Experiment gives BeTe (zinc blende, F-43m) a band gap of 2.8 eV (300 K, indirect, optical reflection). We ran HSE12 on B1 BeTe and found that its theoretical band gap E_g is 0.00 eV.